When TiAs (titanium arsenide) (P-6m2) (biaxially strained by -3% in the (0001) plane) is calculated with MACE-MPA-0 (machine-learned potential) (remark: without LO-TO splitting), the highest zone-center phonon is 240 cm⁻¹.
When HfTiNbN3 (I4mm) is calculated with SevenNet-0 (machine-learned potential) (remark: without LO-TO splitting), the highest zone-center phonon is 631 cm⁻¹.
We ran GGA-PBEsol on Al6P5As (P3m1) (under an applied pressure of 1.5 GPa) and found that its lowest optical phonon at the zone centre (negative if imaginary) is 54.12 cm⁻¹, its mean lattice thermal conductivity at 300 K is 43.47 W/(m K), its lattice thermal conductivity across the c axis at 300 K is 52.10 W/(m K) and its mean lattice thermal conductivity at 300 K with a single isotope of each element is 43.47 W/(m K).
When the Pt-Zn compound PtZn3 (P6_3/mmc) is calculated with optB86b-vdW, the density of states within about 0.2 eV of the Fermi level is 0.309 states/eV per atom.
When Ti2GaP (R-3m) is calculated with HSE06 hybrid DFT, the formation energy is -0.80 eV per atom.
When Mn4SSeTe2 (R3m) is calculated with HSE06 hybrid DFT, the largest spin moment on one atom is 4.612 μB.
We ran GGA-PBEsol on Nb2O5 (niobium oxide) (C2/m) (ε_[100] = -0.8%, uniaxial) and found that its energy relative to the unstrained cell is 0.119 meV/atom and its uniaxial stress, positive in tension is -0.272 GPa.
We ran r2SCAN meta-GGA on ZnHg3S4 (zinc mercury sulfide) (R3m) and found that its density is 6.789 g/cm³, its mean distance to the nearest neighbour is 2.467 Å, its lattice constant a is 4.077 Å, its lattice constant c is 40.53 Å and its mean distance from the S site to its 4 nearest neighbours is 2.512 Å.